Simulation summary

formula, case, theory, remark, result
a-Si3N4 with 4.3 NH2/nm² and 4.3 NH/nm², "reaction [C5H9O2]* + MoO2Cl2 → Cl* + [C5H9O2]MoO2Cl at a full inhibitor layer of pivalic acid (bound by tBuCOOH + NH2* → C5H9O2* + NH3; 3.4 per nm²), less one molecule per cell,, 1.16 nm² cell", rev-vdW-DF2//r2SCAN+rVV10, not checked against measurements; its edge-sharing tetrahedra may be unusually reactive; one patch of a glass that a learned potential made; the slab has a lower form, reaction energy (from the separated reactants to the adsorbed products) -0.11 eV; reaction energy (from the separated reactants to the separated products) 0.29 eV
reaction MoO* → Mo* + O* on Mo/Si-terminated tetragonal MoSi2(110), -, rev-vdW-DF2, this method puts whole depositions too far uphill, reaction energy (each species adsorbed separately) 0.19 eV
amorphous TiO2 surface with an OH density of 4.1 nm⁻², "reaction [C2H5O]* + Ru(EtCp)2 → EtCp* + [C2H5O]Ru(EtCp) (Ru(EtCp)2 = bis(ethylcyclopentadienyl)ruthenium) at a full inhibitor layer of ethanol (bound by EtOH + OH* → C2H5O* + H2O; 4.1 per nm²), 1.46 nm² cell", optB88-vdW//r2SCAN+rVV10, not checked against measurements; one patch of a glass that a learned potential made, reaction energy (from the separated reactants to the separated products) 2.29 eV
the reaction Ti(N(CH3)2)Cl* → TiCl* + N(CH3)2* on Si-terminated C49-TiSi2(021) (axes a < c < b), -, RPBE//rev-vdW-DF2, this method puts whole depositions too far uphill, reaction energy (each species adsorbed separately) -0.23 eV
"H-transfer step from adsorbed CHC(O)O to the Ir(211) surface, CHC(O)O* → CC(O)O* + H*", -, RPBE//rev-vdW-DF2, not checked against measurements, reaction energy (each species adsorbed separately) -0.62 eV
reaction AlH(CH3)2* → Al(CH3)2* + H* on Al-terminated θ-CuAl2(001) precovered with 6.8 CH3 per nm², 1.46 nm² cell, r2SCAN+rVV10//rev-vdW-DF2, "this method puts whole depositions too far uphill; the surface itself rearranges; the layer rearranges into a higher form than its reference, and a lower one may exist", reaction energy (each species adsorbed separately) 0.16 eV
the reaction CH3NH* → CH3* + NH* on Cu(111), -, optB88-vdW//rev-vdW-DF2, not checked against measurements, reaction energy (each species adsorbed separately) 0.54 eV
the reaction CHCH2OH* → CCH2OH* + H* on Ru(0001), -, rev-vdW-DF2, not checked against measurements, reaction energy (each species adsorbed separately) -0.48 eV